DFT results

crystal & symmetry & system & functional & average surface energy of the two slab faces [J/m^2] & mean direction-averaged surface stress (tensile positive) [N/m] \\
\hline
AgBiFe2O8 & No. 1 & (-112) slab, Ag-terminated, with O beneath and, on the other side, Bi-terminated, with O beneath & r2SCAN & 0.48 & 0.1 \\